First-principles data

## PdSi [Pnma, no. 62], chlorine substitutional on silicon (Cl_Si)
r2SCAN results
remark: not checked against measurements; a lower pair with a displaced host atom isn't counted
formation energy relative to that of Cl's most stable site (extreme Si-rich limit, where a native defect costs no energy): 0.50 eV